HfSi (Pnma, orthorhombic), ideal stoichiometry | r²SCAN + transition-state theory with r²SCAN vibrations (remark: this method missed its lab check on diffusion in compounds; a lower path may exist) | Arrhenius activation energy at 300 °C of the net-transport (not tracer) diffusivity of Hf (along b): 5.68 eV | log10 of the net-transport (not tracer) diffusivity of Hf in cm²/s at 100 °C (along b): -76.8 | log10 of the net-transport (not tracer) diffusivity of Hf in cm²/s at 300 °C (along b): -50.1 | log10 of the net-transport (not tracer) diffusivity of Hf in cm²/s at 400 °C (along b): -42.7 | prefactor of the net-transport (not tracer) diffusivity of Hf (along b): 0.7 cm²/s | activation volume of the net-transport (not tracer) diffusivity of Hf (along b): 1.39 atomic volumes